DFT results

When the reaction Mo(N(CH3)2)4(g) + 3 Zn(C2H5)2(g) → Mo(s) + 3 Zn(g) + HN(CH3)2(g) + 15/2 C2H4(g) + 3 HCN(g) + 7 H2(g) is calculated with RPBE//rev-vdW-DF2 (remark: this method missed its lab check, putting depositions too far uphill), the ΔE$_{el}$ for the reaction is 9.93 eV, the thermodynamic driving force as ΔG of reaction at 200 °C, each gas at 1 bar is -3.19 eV, the thermodynamic driving force as ΔG of reaction at 300 °C, each gas at 1 bar is -5.51 eV and the thermodynamic driving force as ΔG of reaction at 400 °C, each gas at 1 bar is -7.83 eV.
When the reaction Rh(hfac)(CO)2(g) + 5/4 N2H4(g) → Rh(s) + CF3CHO(g) + 2 HCN(g) + 3 CO(g) + 1/4 N2(g) + 3 HF(g) (hfac: hexafluoroacetylacetonate) is calculated with optB88-vdW//rev-vdW-DF2 (remark: this method missed its lab check, putting depositions too far uphill), the ΔE$_{el}$ for the reaction is 3.22 eV, the thermodynamic driving force as ΔG of reaction at 200 °C, each gas at 1 bar is -2.63 eV, the thermodynamic driving force as ΔG of reaction at 300 °C, each gas at 1 bar is -3.72 eV and the thermodynamic driving force as ΔG of reaction at 400 °C, each gas at 1 bar is -4.81 eV.
When the reaction Ru(acac)2(CO)2(g) + 8 O2(g) → Ru(s) + 10 CO2(g) + 2 CO(g) + 7 H2(g) (acac: acetylacetonate) is calculated with optB88-vdW//rev-vdW-DF2 (remark: this method missed its lab check, putting depositions too far uphill), the ΔE$_{el}$ for the reaction is -27.96 eV, the thermodynamic driving force as ΔG of reaction at 200 °C, each gas at 1 bar is -35.20 eV, the thermodynamic driving force as ΔG of reaction at 300 °C, each gas at 1 bar is -36.44 eV and the thermodynamic driving force as ΔG of reaction at 400 °C, each gas at 1 bar is -37.69 eV.
When the reaction Ir(acac)3(g) + 57/4 O2(g) → Ir(s) + 9 CO2(g) + 6 CO(g) + 21/2 H2O(g) (acac: acetylacetonate) is calculated with r2SCAN+rVV10//rev-vdW-DF2 (remark: this method missed its lab check, putting depositions too far uphill), the ΔE$_{el}$ for the reaction is -50.77 eV, the thermodynamic driving force as ΔG of reaction at 200 °C, each gas at 1 bar is -58.33 eV, the thermodynamic driving force as ΔG of reaction at 300 °C, each gas at 1 bar is -59.85 eV and the thermodynamic driving force as ΔG of reaction at 400 °C, each gas at 1 bar is -61.36 eV.
We ran r2SCAN+rVV10//rev-vdW-DF2 on the reaction Ni(tmeda)Cl2(g) + Si2H6(g) → NiSi(s) + tmeda(g) + SiCl2(g) + 3 H2(g) (tmeda: tetramethylethylenediamine) (remark: this method missed its lab check, putting depositions too far uphill) and found that its ΔE$_{el}$ for the reaction is 0.23 eV, its thermodynamic driving force as ΔG of reaction at 200 °C, each gas at 1 bar is -1.92 eV, its thermodynamic driving force as ΔG of reaction at 300 °C, each gas at 1 bar is -2.31 eV and its thermodynamic driving force as ΔG of reaction at 400 °C, each gas at 1 bar is -2.70 eV.